Simulation summary

orthorhombic (Pca2_1) HfO2(001) ferroelectric capacitor with Mo(110) electrodes at zero bias, 8 cation planes thick, bcc Mo strained to fit the film, abrupt single-domain model, polarization counted from cubic fluorite, with 1/2 O removed and 1/2 N added for each outermost cation at its top interface, polarized toward the top interface, at the interface that the polarization points toward by r2SCAN+rVV10 (remark: not checked against measurements; the film reconstructed here) → z(outermost O) − z(outermost cations) in the film (z pointing outward) 0.86 Å
orthorhombic (Pca2_1) Hf0.5Zr0.5O2(001) ferroelectric capacitor with O-terminated IrO2(100) electrodes at zero bias, 8 cation planes thick, ordered alloy, rutile IrO2 strained to fit the film, abrupt single-domain model, polarization counted from cubic fluorite, with 1/2 O removed and 1/2 F added for each outermost cation at its top interface, polarized toward the top interface, at the interface that the polarization points toward by r2SCAN+rVV10 (remark: not checked against measurements; an electrode reconstructed; the film became distorted at an interface; the film reconstructed here) → z(outermost O) − z(outermost cations) in the film (z pointing outward) 1.20 Å